Computed values

Formula & Space group & System & Method & Result \\
\hline
ZrSn3O8 & Immm & - & rigid-ion Morse (force field) & formation energy referenced to the P42/mnm phases of SnO₂ and ZrO₂ 2.241 meV/atom \\
RbPt₂Se₂S & C2/m & - & HSE06 & average bond length from Se to its 3 closest atoms 2.468 Å; average bond length from S to its 3 closest atoms 2.352 Å \\
YGa₆AlN₈ & P4̄2m & neutral aluminum antisite on the gallium site (Al_Ga) (site 1 of 3), supercell of 32 atoms & HSE06 & calculated max. energy gap near E_F 3.125 eV; calculated E_LUMO − E_HOMO 3.125 eV \\
CdZn₃S₄ & Cm & (010)-oriented surface, 7.7 Å thick film & LDA & CBM depth below vacuum 3.99 eV \\
Si2C3 & Cm & F substituting for C (site 6 of 6), 1 in 30 & DSH & calculated max. energy gap near E_F 1.252 eV; calculated E_LUMO − E_HOMO 1.252 eV; net spin magnetic moment per cell 1 Bohr magnetons; max. atomic spin moment m_s 0.379 Bohr magnetons \\
Ru₂Co₃Cu₅ & P6̄m2 & iron-for-ruthenium substitution (Fe_Ru), Fe doping level: 25% & HSE06 & electronic density of states near the Fermi level (within about 0.4 eV) 0.354 states/eV per atom; spin polarization near E_F -22.09 %; net spin magnetic moment per cell 18.7 Bohr magnetons; max. atomic spin moment m_s 3.248 Bohr magnetons \\
BaMg₂FeH₈ & P3̄m1 & (101̄0)-oriented surface, 11.7 Å thick film & r²SCAN & CBM depth below vacuum 2.09 eV \\
KNp₂Se₆ & Immm & cesium-for-potassium substitution (Cs_K), 1 of 4 replaced & PBEsol & electronic density of states near the Fermi level (within about 0.4 eV) 1.365 states/eV per atom; spin polarization near E_F 93.06 %; net spin magnetic moment per cell 25.65 Bohr magnetons; max. atomic spin moment m_s 3.136 Bohr magnetons \\
Zr₂CoS₄ & Cm & (010)-oriented surface, 3.6 Å thick film & PBEsol & average nearest-neighbor distance 2.279 Å; film thickness (nucleus to nucleus) 3.942 Å; separation of the closest pair of atoms 2.159 Å \\
Cd₄HgS₃Se₂ & Imm2 & - & PBEsol & conduction-band effective mass 0.05 m₀ \\
GaAl3AsSb3 & P3m1 & (11-20) surface, 10.7 Å film & r²SCAN & E_vac − E_VBM 5.21 eV \\
BaSr₂Zn₃O₆ & C2 & - & HSE06 & formation energy -2.13 eV atom⁻¹ \\
PdAg3 & Pmmn & (100) surface, 7.0 Å film & r2SCAN+SOC & E_surf 1.05 J/m² \\
MgLa₂Ga₂ & - & (100) film, ≈8-Å-thick layer with the outermost Ga substituted by Sn, indices in the ordered crystal's lattice basis & HSE06 & calculated band gap 0.00 eV \\
Cu₄Zn₄Al & I4/mmm & (100)-oriented surface, 7.8 Å thick film & PBEsol & work function Φ 4.26 eV \\
PdFeTe2 & P-3m1 & (11-20) surface, 8.0 Å film & LDA & magnetic moment 0.70 μB per atom \\